{"formula": "InGaZnO₄ in a low-density amorphous state at 4.75 g/cm³", "case": "In atom (bonded to 5 O at 2.05 to 2.27 Å), non-defective cell, melt-quench realization 1", "xc": "HSE06 on r2SCAN geometries", "remark": "such values missed their lab check, which had only other elements; a learned potential made the glass", "indium-115 quadrupolar coupling C_Q [MHz]": 219}